- N/Ti-terminated TiN(100) with adsorbed TiH(NH₂): rev-vdW-DF2 closest Ti(ads)–N(surf) contact 1.86 Å, minimum Ti(ads)-Ti(surf) bond distance 2.87 Å, closest H(ads)–Ti(surf) contact 1.96 Å, closest N(ads)–Ti(surf) contact 2.25 Å, Ti–H bond distance in the adsorbate 1.89 Å, Ti–N bond distance in the adsorbate 2.04 Å